rhombohedral LaAlO3 (R-3c), N on O's site next to Sr on La's site | HSE06 hybrid DFT (remark: N_O–Sr_La(+6) may not be converged) | E_bind for Fermi energy at the valence band edge (isolated defects minus complex): 1.28 eV